| crystal | system | functional | remark | ΔΔE_ads vs. clean surface (positive = weaker binding) [eV] |
|---|---|---|---|---|
| CH3CH2OH adsorbed on Mo(110) precovered with 2.3 (Cp) per nm² | 1.75 nm² cell | optB88-vdW//rev-vdW-DF2 | the same calculation in rev-vdW-DF2 missed its lab check on clean surfaces; the clean surface's cell may differ in width | 0.08 |
| Ru(dmpd)2 adsorbed on Ru(10-15) precovered with 5.9 O per nm² | 1.69 nm² cell, dmpd: 2,4-dimethylpentadienyl | optB88-vdW//rev-vdW-DF2 | the same calculation in rev-vdW-DF2 missed its lab check on clean surfaces; the layer rearranges into a higher form than its reference, and a lower one may exist; an adsorbed state may be short-lived; the search may have missed a lower arrangement of the layer; it binds differently on the clean surface | 1.71 |
| Ir(MeCp)(cod) adsorbed on Ir(111) precovered with 3.7 NH per nm² | 1.61 nm² cell, cod: 1,5-cyclooctadiene | optB88-vdW//rev-vdW-DF2 | the same calculation in rev-vdW-DF2 missed its lab check on clean surfaces; the layer has a lower arrangement that the search missed; the search may have missed a lower arrangement of the layer; it binds differently on the clean surface | 0.09 |
| atomic H adsorbed on Rh(111) precovered with 1.3 hfac per nm² | 1.57 nm² cell, hfac: hexafluoroacetylacetonate | optB88-vdW//rev-vdW-DF2 | the same calculation in rev-vdW-DF2 missed its lab check on clean surfaces; the clean surface's cell may differ in width | 0.02 |